Simulation summary

formula	space group	system	functional	remark	result	lab value
Ca₂Rh₄AlSi₃	C222	substitutional In impurity at the Si site (In_Si) (4-fold site), on 1 of 9 sublattice sites	r2SCAN	-	substitution energy 0.64 eV	-
Co₅PdNi₆	Cmmm	neutral missing Co atom (V_Co) (site 1 of 3), 36 atoms per supercell, pure elements as reference	r2SCAN+rVV10	doubtful: it includes the strain energy of another functional's geometry	E_f 2.07 eV	-
tungsten trioxide (WO₃)	P4̄2₁m	neutral missing W atom (V_W), supercell of 32 atoms	r2SCAN	-	calculated largest gap near EF 1.680 eV; calculated occupied-unoccupied gap 0.176 eV	undoped WO3 (P21/c): band gap = 2.6 eV
Li₂CoGeS₄	Pc	neutral S self-interstitial (Sᵢ), supercell of 32 atoms	WC	-	total spin moment ms of the cell 10 μ_B; largest local spin magnetic moment μ_spin 2.132 μ_B	-
quadruple perovskite YMn₃Al₄O₁₂	-	substitutional Ge impurity at the Mn site (Ge_Mn), on 1 of 6 sublattice sites	PBEsol+U	not the ground state	total spin moment ms of the cell 21 μ_B; largest local spin magnetic moment μ_spin 4.652 μ_B	-
Ti₃Co	C2/m	-	r2SCAN	-	mean density of states in a window of roughly ±0.4 eV centred on EF 1.145 states/eV per atom	-
CdZn3Te4	P-4m2	-	optB88-vdW	-	calculated largest gap near EF 0.905 eV; calculated occupied-unoccupied gap 0.905 eV	-
Cs₃Rb₂CuBiSb	R3m	-	PET-OMat-S (machine-learned potential)	-	bulk modulus B 12 GPa	-
Zr₆N₂O	Pnnm	(001) facet, 9.7 Å thick	vdW-DF2	-	mean density of states in a window of roughly ±0.2 eV centred on EF 0.773 states/eV per atom	-
AuNi₅Te₈	I4̄m2	neutral missing Te atom (V_Te) (next to 4 Ni), supercell of 28 atoms	optB88-vdW	-	mean density of states in a window of roughly ±0.4 eV centred on EF 0.606 states/eV per atom	-
TeSe₂	R3̄m	2D form, 2 monolayers	rVV10	doubtful: the gap is so narrow that the bands may be inverted	directional harmonic mean hole mass ⟨1/mh*⟩⁻¹ 0.439 m_e	-
La₂Y₂Zr₃O₁₂	R3̄	substitutional Lu impurity at the La site (Lu_La), on 1 of 4 sublattice sites	HSE06	-	substitution energy 0.11 eV	-
Fe₂CoNi	R3m	(112̄0) facet, 6.2 Å thick	r2SCAN	doubtful: the cells may differ in a second way, such as a distortion that only some of them made, so their differences needn't come from the stated change	avg. NN distance rNN 2.377 Å; extent of the slab's atomic coordinates along the surface normal 5.163 Å; minimum atomic pair distance r_min 2.264 Å	-
Li2ThTl2S4	C2/m	Cl substituting for S (next to 1 Li), 1 in 16	MACE-MPA-0 (machine-learned potential)	-	substitution energy -0.68 eV	-
B2 CoFe	-	-	r2SCAN	-	length of lattice vector a 2.837 Å	a = 2.857 Å (CsCl type)
RbCrVCl₆	P312	(112̄0) facet, 9.3 Å thick	HSE06	-	surface energy per unit area 0.31 J m-2	-